compound & case & functional & remark & net atoms-in-molecules (AIM) charge of the adsorbate [e] & adsorption-induced work function shift Δφ [eV] & highest adsorbate normal-mode frequency (harmonic approximation) [cm⁻¹] \\
\hline
Al(CH$_{3}$)$_{2}$ on PF$_{3}$-covered, Al-terminated RuAl(100) (PF$_{3}$ coverage 1.9 nm⁻²) & slab area 1.07 × 10⁻¹⁴ cm² per cell & rev-vdW-DF2 & - & 0.45 & -0.32 & 3013 \\
Ir(CH2CHCHCH2)Cp adsorbed on Ir(211) precovered with 7.7 CO per nm² & slab area 1.82 × 10⁻¹⁴ cm² per cell & rev-vdW-DF2 & - & 0.45 & -0.93 & 3156 \\
CH$_{3}$-precovered Ru(0001) (5.9 CH$_{3}$ per nm²) with adsorbed OOH & slab area 1.02 × 10⁻¹⁴ cm² per cell & rev-vdW-DF2 & an adsorbed state may be short-lived & -0.58 & 0.09 & 3610 \\
Ni(CH$_{2}$CCH$_{2}$)* on SiCl-precovered Ni-terminated δ-Ni$_{2}$Si(100) (cell axes ordered b < a < c, 8.6 SiCl per nm²) & slab area 1.05 × 10⁻¹⁴ cm² per cell & rev-vdW-DF2 & the layer has a lower arrangement that the search missed & 0.44 & -0.42 & 3107 \\